At the HSE06 on r2SCAN geometries level, an In atom (bonded to 6 O; to 5 O without the defect; 3.79 Å from the defect) at an O vacancy holding two H (charge +2; as one H on metal and a hydroxyl; the missing O was bonded to 4 In; nearest metals In at 2.2 Å, In at 2.2 Å, In at 2.2 Å, In at 2.7 Å and In at 3.8 Å) in In-Ga-O in the amorphous phase (In:Ga at. ratio 3:1) (remark: such values missed their lab check, which had only other elements; a learned potential made the glass) shows a C_Q (e²qQ/h) of ¹¹⁵In of -257 MHz.
According to HSE06 on r2SCAN geometries, an In atom (bonded to 5 O; 3.64 Å from the defect) at an O vacancy with one H 4.4 Å away (charge -1; as H on metal; the missing O was bonded to 2 In and 2 Zn; the metals nearest to the vacant site are In at 1.8 Å, In at 2.0 Å, Zn at 2.2 Å, Zn at 3.2 Å and In at 3.5 Å) in amorphous In-Zn oxide (In:Zn = 2:1) (remark: such values missed their lab check, which had only other elements; a learned potential made the glass; the structure isn't a minimum in HSE06; it may ionize in a larger cell; metals trap two of the electrons, and in HSE06 such forms are almost never as stable as charge +1) has a C_Q (e²qQ/h) of ¹¹⁵In of -263 MHz.
At the LAK on r2SCAN geometries level, an In atom (bonded to 6 O; 3.77 Å from the defect) at an O vacancy with one H 3.6 Å away (charge -1; as H on metal; the missing O was bonded to 2 In, 1 Ga and 1 Zn; the metals nearest to the vacant site are Zn at 1.8 Å, In at 1.8 Å, Zn at 2.5 Å, In at 2.7 Å and In at 3.5 Å) in a-InGaZnO (In:Ga:Zn = 4:1:1) (remark: such values missed their lab check, which had only other elements; a learned potential made the glass; it may ionize in a larger cell; metals trap two of the electrons, and in HSE06 such forms are almost never as stable as charge +1) shows a C_Q (e²qQ/h) of ¹¹⁵In of -165 MHz.
At the LAK on r2SCAN geometries level, an In atom (bonded to 5 O; 3.99 Å from the defect) at an O vacancy holding one H (charge -1; as H on metal; the missing O was bonded to 2 In and 2 Zn; nearest metals Zn at 1.7 Å, In at 1.9 Å, Zn at 2.2 Å, In at 2.4 Å and Zn at 3.3 Å) in a-InGaZnO (In:Ga:Zn = 3:1:1) (remark: such values missed their lab check, which had only other elements; a learned potential made the glass; it may ionize in a larger cell; metals trap two of the electrons, and in HSE06 such forms are almost never as stable as charge +1) shows a C_Q (e²qQ/h) of ¹¹⁵In of 185 MHz.
According to r2SCAN, an In atom (bonded to 6 O; 2.43 Å from the defect) at an O vacancy holding two H (charge +2; as one H on metal and a hydroxyl; the missing O was bonded to 3 In; nearest metals In at 2.0 Å, In at 2.3 Å, In at 2.7 Å, Zn at 2.8 Å and In at 3.5 Å) in In-Zn-O in the amorphous phase (In:Zn at. ratio 5:1) (remark: such values missed their lab check, which had only other elements; a learned potential made the glass) has a C_Q (e²qQ/h) of ¹¹⁵In of 136 MHz and a ηQ of 0.89.
At the r2SCAN level, an In atom (with a share of the trapped electrons; neighbours O at 2.08, 2.16 and 2.55 Å; nearest metal Zn at 2.50 Å; 3.32 Å from the defect) at an O vacancy holding one H (charge -1; as H on metal; the missing O was bonded to 3 In and 1 Zn; nearest metals Zn at 1.7 Å, In at 1.9 Å, In at 2.7 Å, Zn at 3.1 Å and In at 3.2 Å) in a-InGaZnO (In:Ga:Zn = 5:1:6) (remark: such values missed their lab check, which had only other elements; a learned potential made the glass; metals trap two of the electrons, and in HSE06 such forms are almost never as stable as charge +1) shows a C_Q (e²qQ/h) of ¹¹⁵In of -561 MHz and a ηQ of 0.59.
According to LAK on r2SCAN geometries, an In atom (bonded to 6 O; 3.50 Å from the defect) at an O vacancy holding two H (charge +2; as one H on metal and a hydroxyl; the missing O was bonded to 2 Ga and 1 Zn; nearest metals Ga at 1.8 Å, Zn at 1.9 Å, Ga at 2.8 Å, Ga at 3.2 Å and In at 3.5 Å) in a-InGaZnO (In:Ga:Zn = 10:1:1) (remark: such values missed their lab check, which had only other elements; a learned potential made the glass) has a C_Q (e²qQ/h) of ¹¹⁵In of 257 MHz.
According to r2SCAN, an In atom (bonded to 4 O; 3.52 Å from the defect) at interstitial H (charge +1; as a hydroxyl; nearest metals Ga at 2.4 Å, Ga at 2.7 Å, Ga at 2.7 Å, Ga at 3.4 Å and In at 3.5 Å) in amorphous In-Ga-Zn oxide (In:Ga:Zn = 2:3:1) (remark: such values missed their lab check, which had only other elements; a learned potential made the glass) has a C_Q (e²qQ/h) of ¹¹⁵In of 190 MHz and a ηQ of 0.62.
At the HSE06 on r2SCAN geometries level, an In atom (bonded to 6 O; 3.65 Å from the defect) at an O vacancy holding one H (charge +1; as H on metal; the missing O was bonded to 4 In; nearest metals In at 2.1 Å, In at 2.2 Å, In at 2.4 Å, In at 2.7 Å and Zn at 3.0 Å) in amorphous In-Ga-Zn oxide (In:Ga:Zn = 2:1:3) (remark: such values missed their lab check, which had only other elements; a learned potential made the glass) shows a C_Q (e²qQ/h) of ¹¹⁵In of 243 MHz.
According to HSE06 on r2SCAN geometries, an In atom (bonded to 6 O; 2.86 Å from the defect) at an O vacancy holding two H (charge +2; as one H on metal and a hydroxyl; the missing O was bonded to 2 In and 2 Ga; nearest metals Ga at 2.0 Å, In at 2.3 Å, Ga at 2.3 Å, In at 3.0 Å and In at 3.3 Å) in amorphous In-Ga oxide (In:Ga = 1:1) (remark: such values missed their lab check, which had only other elements; a learned potential made the glass) has a C_Q (e²qQ/h) of ¹¹⁵In of 113 MHz.
According to LAK on r2SCAN geometries, an In atom (bonded to 6 O; 3.91 Å from the defect) at interstitial H (charge -1; as a hydroxyl; nearest metals Ga at 2.4 Å, Ga at 2.5 Å, Ga at 2.5 Å, In at 2.9 Å and Ga at 3.2 Å) in In-Ga-O in the amorphous phase (In:Ga at. ratio 1:2) (remark: such values missed their lab check, which had only other elements; a learned potential made the glass; metals trap two of the electrons, and in HSE06 such forms are almost never as stable as charge +1) has a C_Q (e²qQ/h) of ¹¹⁵In of -159 MHz.
According to HSE06 on r2SCAN geometries, an In atom (with a share of the trapped electrons; neighbours O at 2.13, 2.14, 2.19 and 2.33 Å; nearest metal In at 2.92 Å; 2.01 Å from the defect) at an O vacancy (charge 0; the missing O was bonded to 4 In; nearest metals In at 1.4 Å, In at 2.0 Å, In at 2.4 Å, In at 2.5 Å and Zn at 3.3 Å) in In-Zn-O in the amorphous phase (In:Zn at. ratio 1:1) (remark: such values missed their lab check, which had only other elements; a learned potential made the glass) has a C_Q (e²qQ/h) of ¹¹⁵In of -211 MHz and a ηQ of 0.64.
According to HSE06 on r2SCAN geometries, an In atom (bonded to 6 O; 3.86 Å from the defect) at interstitial H (charge -1; as a hydroxyl; nearest metals In at 2.5 Å, In at 2.6 Å, In at 2.7 Å, Ga at 2.8 Å and Ga at 3.1 Å) in In-Ga-O in the amorphous phase (In:Ga at. ratio 2:1) (remark: such values missed their lab check, which had only other elements; a learned potential made the glass; metals trap two of the electrons, and in HSE06 such forms are almost never as stable as charge +1; includes a lasting rearrangement of the glass) has a C_Q (e²qQ/h) of ¹¹⁵In of 214 MHz.
At the r2SCAN level, an In atom (neighbours O at 2.11, 2.15, 2.21 and 2.32 Å; H at 1.80 Å; nearest metal Zn at 3.01 Å; 1.8 Å from the defect) at an O vacancy holding two H (charge 0; as two H on metals; the missing O was bonded to 1 In and 3 Zn; nearest metals Zn at 1.9 Å, Zn at 2.0 Å, In at 2.1 Å, Zn at 2.7 Å and Zn at 2.9 Å) in In-Zn-O in the amorphous phase (In:Zn at. ratio 1:2) (remark: such values missed their lab check, which had only other elements; a learned potential made the glass) shows a C_Q (e²qQ/h) of ¹¹⁵In of -274 MHz and a ηQ of 0.41.
According to r2SCAN, an In atom (bonded to 6 O; 3.65 Å from the defect) (the lower in coupling of 2 such) at interstitial H (charge -1; as H on metal; nearest metals Ga at 1.6 Å, Ga at 2.9 Å, In at 3.0 Å, Zn at 3.5 Å and Ga at 3.5 Å) in a-InGaZnO (In:Ga:Zn = 3:2:1) (remark: such values missed their lab check, which had only other elements; a learned potential made the glass; usually not the lowest form at this charge) has a C_Q (e²qQ/h) of ¹¹⁵In of -115 MHz and a ηQ of 0.45.
At the LAK on r2SCAN geometries level, an In atom (neighbours O at 2.06, 2.08, 2.09, 2.20 and 2.29 Å; nearest metal In at 3.00 Å; 2.47 Å from the defect) at an O vacancy (charge +2; the missing O was bonded to 4 In; nearest metals In at 2.5 Å, In at 2.5 Å, In at 2.5 Å, In at 2.7 Å and In at 3.5 Å) in glassy In2O3 (remark: such values missed their lab check, which had only other elements; a learned potential made the glass) shows a C_Q (e²qQ/h) of ¹¹⁵In of 301 MHz and a ηQ of 0.16.